First-principles data

reaction CoO(tmeda)* → Co(tmeda)* + O* on Co(0001), tmeda: tetramethylethylenediamine / RPBE//rev-vdW-DF2 / activation barrier from the adsorbed reactant 0.12 eV
the aqueous equilibrium [Ru(H2O)6]³⁺ + C2H6O7P2²⁻ ⇌ [Ru(C2H6O7P2)(H2O)4]⁺ + 2 H2O, ligand, in any protonation state: 1-hydroxyethane-1,1-diphosphonate / PBE0-D3(BJ)/SMD//B3LYP-D4 with 12 explicit outer waters (remark: the same calculation in ωB97M-V/SMD missed its lab check; the method's mean absolute error on like measurements is 2.2 log units) / log10 of the binding constant at 25 °C 10.2
low-density amorphous structure of InGaZnO4 at 5.24 grams per cubic centimetre, In atom (bonded to 5 O; to 4 O without the defect; 3.94 Å from the defect) at an O vacancy holding one H (charge -1; as H on metal; the missing O was bonded to 1 In and 2 Zn; nearest metals In at 1.7 Å, Zn at 1.8 Å, Zn at 1.9 Å, Zn at 2.5 Å and Zn at 3.2 Å) / r2SCAN (remark: not checked against measurements; a learned potential made the glass; metals trap two of the electrons, and in HSE06 such forms are almost never as stable as charge +1; without the cell's charged background, about 0.2 eV higher per unit of positive charge; with the core hole its sign may differ) / initial-state In 1s binding-energy shift (relative to its element's mean in the defect-free film) -0.04 eV / initial-state In 1s binding-energy shift (relative to the same atom without the defect) -0.22 eV
wurtzite-phase AlN in which 2.08% vacancies on the cation sublattice are compensated by 2.08% vacancies on the nitrogen sublattice, σ = 0, Al47N47 supercell / HSE06 on r²SCAN+rVV10 geometries (remark: this method missed its lab check) / theoretical band gap (counting any defect levels) 2.27 eV
dissociation of adsorbed RuO3(OH) into adsorbed RuO3 and OH on the Al-terminated RuAl(100) surface / harmonic transition-state theory on optB88-vdW//rev-vdW-DF2 (remark: the same calculation in rev-vdW-DF2 missed its lab check on barriers) / log10 of the forward rate constant in s⁻¹ (200 °C) 9.7 / log10 of the forward rate constant in s⁻¹ (300 °C) 10.3 / log10 of the forward rate constant in s⁻¹ (400 °C) 10.8 / log10 of the backward rate constant in s⁻¹ (300 °C, per site at unit coverages) 10.0
one sodium atom on free-standing graphene with a double vacancy whose 4 edge atoms are replaced by oxygen, at its final position after adsorption / r²SCAN+rVV10 (remark: the spin state depends on the k-mesh) / Hirshfeld moment of Na 0.00 μB / net spin moment 0 μB
N at the Σ13 (510)[001] STGB in fcc Cu, Γ = 1/0.98 atoms/nm² / r2SCAN (remark: only its sign was checked against measurements) / Rice-Wang change in the work of separation per solute atom (negative if embrittling) (solute at its most stable site on either fracture surface) -0.54 eV / change in the work of separation per area (solute at its most stable site on either fracture surface) -0.09 J/m²
gaseous AgCl(PH3)⁺, doublet, cation of: chloro(phosphine)silver / ωB97X-D3(BJ) / zero-point energy 0.765 eV / lowest harmonic wavenumber 40 cm-1 / highest harmonic wavenumber 2556 cm-1
first intermediate in the aqueous cleavage of the Si-O bond of Si(OH)3-OZr(OH)3 (a cluster model of a silicate of Zr) by acid hydrolysis with H3O⁺, 3 further explicit waters, etchant at 1 mol/L, associative path; at this point: adduct / B3LYP-D4/C-PCM / Si-O distance (bond to the leaving group) 1.713 Å
α-MgPd3, at the r2SCAN equilibrium geometry / r²SCAN+SOC + Boltzmann transport with a constant mean free path (remark: the same calculation in r2SCAN missed its lab check; the mean Hall coefficient's sign depends on the scattering that is assumed) / ordinary weak-field Hall coefficient at 295 K (negative if electron-like) (field along a) 1.13 ×10⁻¹⁰ m³/C / ordinary weak-field Hall coefficient at 295 K (negative if electron-like) (field along c) -0.814 ×10⁻¹⁰ m³/C / ordinary weak-field Hall coefficient at 295 K (negative if electron-like) (averaged over directions) 0.480 ×10⁻¹⁰ m³/C
wz-ZnO:Li,Y with 4.17% Li and 4.17% Y as percentages of all cation sites, σ = 0, single SQS configuration, Zn44Li2Y2O48 / r2SCAN (remark: not checked against measurements) / static permittivity perpendicular to c (at fixed strain) 8.81 / static permittivity along c (at fixed strain) 10.21
vacancy of Se in free-standing monolayer PdSe2 (pentagonal) / r²SCAN+rVV10+SOC (remark: such values missed their lab check) / transition level above valence band (-1/-2) 2.10 eV / transition level below conduction band (-1/-2) -0.49 eV / transition level relative to the vacuum level (-1/-2) -3.51 eV